crystal  system  functional  zero-point energy (ZPE) [kJ/mol]  co-ordination number of the tellurium centre
[TeO2F2]²⁻ in aqueous solution  seesaw-shaped, spin multiplicity 1  B3LYP-D4/C-PCM with no outer waters  18.6  4